{"formula": "gas-phase ligand-exchange intermediate (reactants HfI₄ + TiCl₄, products HfClI₃ + TiCl₃I)", "case": "singlet, with both the reactant and the product bonds", "xc": "ωB97X-D3(BJ)", "Hf-I distance (bond that the reaction breaks) [Å]": 2.85, "Hf-I Mayer bond order (bond that the reaction breaks)": 0.61, "Ti-Cl distance (bond that the reaction breaks) [Å]": 2.49, "Ti-Cl Mayer bond order (bond that the reaction breaks)": 0.57, "Hf-Cl distance (bond that the reaction forms) [Å]": 2.51, "Hf-Cl Mayer bond order (bond that the reaction forms)": 0.61}